Calculated properties

## Cu2ZnSiSeSTe2 (space group Cm)
PET-MAD-S 1.6+D3(BJ) (machine-learned potential) results
highest Γ-point phonon frequency of the simulation cell: 418.2 cm⁻¹
formation energy referenced to the Fmm2 phases of Cu2ZnSiS2Te2 and Cu2ZnSiSe2Te2: -1.114 meV/atom

## iron tetrafluoride (space group Cmmm), +1.5% [100] uniaxial strain, lateral dimensions fixed
r2SCAN+rVV10 results
remark: not the ground state
highest Γ-point phonon frequency of the simulation cell: 793.1 cm⁻¹
maximum local spin moment: 3.190 μB
energy difference ΔE with respect to the unstrained lattice: 0.223 meV/atom
longitudinal stress in uniaxial tension (+) or compression (−): 0.278 GPa

## As2 Bi1 Na3 Sr3 Zn3 (space group Imm2)
r²SCAN results
highest Γ-point phonon frequency of the simulation cell: 187.7 cm⁻¹
formation energy referenced to the F-43m phases of NaSrZnBi and NaSrZnAs: -6.804 meV/atom

## Br1 I1 (space group Cmcm)
r2SCAN+D3(BJ) results
remark: doubtful: it relaxed to a cell whose proportions differ from the given one's by over 8%
highest Γ-point phonon frequency of the simulation cell: 171.4 cm⁻¹

## Mg2ZnAsClI2 (space group Pm)
r²SCAN results
highest Γ-point phonon frequency of the simulation cell: 311.3 cm⁻¹

## Ca1 Se2 Sn1 (space group P4/mmm)
rVV10 results
highest Γ-point phonon frequency of the simulation cell: 171.1 cm⁻¹

## B1 Pd2 (space group I4/mcm)
SevenNet-l3i5 (machine-learned potential) results
highest Γ-point phonon frequency of the simulation cell: 372.7 cm⁻¹

## ordered AgAlSe1.5S0.5 (space group C2)
r²SCAN results
highest Γ-point phonon frequency of the simulation cell: 419.2 cm⁻¹
formation energy referenced to the I-42d phases of AgAlSe2 and AgAlS2: 2.759 meV/atom